Simulation summary

Calculations on Ir4Pt [I4/m] with r²SCAN yield an interband ε2 (0.5 eV) of 227, an interband ε2 (0.75 eV) of 99, an interband ε2 (1 eV) of 55, an interband ε2 (1.25 eV) of 43, an interband ε2 (1.5 eV) of 39 and an interband ε2 (2 eV) of 32.